Simulation summary

Compound & Space group & Method & Remark & E − E(Pbca) [meV atom⁻¹] \\
\hline
monoclinic HfO2 & P21/c & r2SCAN meta-GGA & doubtful: it includes the strain energy of another functional's geometry & -9.90 \\